Computed values

1. bismuth arsenate in P3121, #152: DFT-PBE E_compound − E_competing phases 4 meV atom⁻¹